Simulation summary

rev-vdW-DF2 gives the reaction Ru(Me-amd)(CO)2* → Ru(Me-amd)(CO)* + CO* on Ru(10-15) (Me-amd: N,N'-dimethylacetamidinate) a dTS(Ru-C), breaking bond of 2.26 Å, an imaginary frequency of the transition state (magnitude, rigid slab) of 106 1/cm, a q_ads(TS), net Bader charge of -0.83 e and a zero-point vibrational energy correction to the forward reaction barrier of 0.00 eV.